Calculations on the reaction MoO2Cl2 → MoO2Cl* + Cl* at a full inhibitor layer of benzotriazole (bound by benzotriazole → C6H5N3*; 2.0 per nm²), less one molecule per cell, on Mo (110), bare (1.54 nm² supercell) with r²SCAN+rVV10 (remark: not checked against measurements) yield an E(adsorbed products) − E(separated reactants) of -5.50 eV.
With RPBE//rev-vdW-DF2, we obtain for the reaction cymene* → cyclo[C(CH(CH3)2)CHCHC(CH2)CHCH]* + H* on Ru(0001) (cymene: p-cymene) (remark: not checked against measurements) a reaction energy relative to isolated adsorbed species, without coadsorbate interactions of -0.50 eV.
With HSE06-D3(BJ)//r²SCAN+rVV10, we obtain for the reaction O-H* + Ru(EtCp)(dmpd) → O-Ru(dmpd)* + EtCpH (Ru(EtCp)(dmpd) = (2,4-dimethylpentadienyl)(ethylcyclopentadienyl)ruthenium) on methyl-functionalized amorphous SiO₂ (model of SiOCH) with 2.8 Si-CH₃/nm² and 1.4 OH/nm² (1.45 nm² supercell) (remark: not checked against measurements; one patch of a glass that a learned potential made; the slab may have a lower form) an E(adsorbed products) − E(separated reactants) of 0.41 eV, a ΔEr for non-interacting reactants going to non-interacting products of 1.85 eV and an E_des of the gaseous product of 1.44 eV.